Computed values

Within HSE06 hybrid DFT, FrHgCu2S2 (C2/m) (remark: doubtful: it includes the strain energy of another functional's geometry) is found to have a ΔE_f of -0.41 eV per atom.

Ti3Cr2 (R-3m) was studied in RPA@r2SCAN, where its ΔE_f equals 0.00 eV per atom.

Within r2SCAN meta-GGA, Hf2Zr4RuSn2 (Amm2) is found to have a ΔE_f of -0.46 eV per atom.

ScSbSe3 (P21/m) was studied in DFT-LDA (remark: doubtful: it includes the strain energy of another functional's geometry), where its ΔE_f equals -0.96 eV per atom.

Within MACE-MPA-0+D3(BJ) (machine-learned potential), BeCu2I4 (I-42m) is found to have a ΔE_f of -0.54 eV per atom.

Within HSE06 hybrid DFT, Mo3Al2 (P4/mbm) (remark: doubtful: it includes the strain energy of another functional's geometry) is found to have a ΔE_f of 0.02 eV per atom.

Ir2AlInO8 (P-1) was studied in DFT-LDA (remark: doubtful: it includes the strain energy of another functional's geometry), where its ΔE_f equals -1.74 eV per atom.

Within DFT (PBEsol), Mg2ZrSiO6 (R3) is found to have a ΔE_f of -2.98 eV per atom.

Within MS-PBEl, Zn8Se3Te5 (P3m1) (remark: doubtful: it includes the strain energy of another functional's geometry) is found to have a ΔE_f of -0.48 eV per atom.

Within OFR2, V2C (Pnma) is found to have a ΔE_f of -0.59 eV per atom. Experiment gives V2C (β, hexagonal, P63/mmc) a formation enthalpy of -147.4 kJ/mol (298 K).

Within HSE06 hybrid DFT, W2Mn4GeSi (P4/mmm) is found to have a ΔE_f of 0.69 eV per atom.

PdNi2Si2 (I4/mmm) was studied in DFT (PBEsol), where its ΔE_f equals -0.36 eV per atom.

ScSb3S2Se2Te2 (Cm) was studied in rev-vdW-DF2, where its ΔE_f equals -0.62 eV per atom.

Within r2SCAN meta-GGA, RbTlHg2Sb2 (P-3m1) is found to have a ΔE_f of -0.23 eV per atom.

RhSn2 (Fm-3m) was studied in BEEF-vdW (remark: doubtful: it includes the strain energy of another functional's geometry), where its ΔE_f equals -0.35 eV per atom.

K2SI3Br3 (Fmm2) was studied in DFT-LDA, where its ΔE_f equals -1.04 eV per atom.